At the r2SCAN level, U4Co7Si6 (Im-3m, no. 229) (NSP calculation) shows a mass per unit volume of 10.34 g/cm3, a cohesive energy of 5.12 eV/atom and a total density of states (TDOS) at EF of 1.581 per eV per atom.

According to r2SCAN, TiNiAl (Cmcm, no. 63) has a mass per unit volume of 5.37 g/cm3, an energy relative to the most stable decomposition products of 31 meV/atom and a total density of states (TDOS) at EF of 0.69 per eV per atom.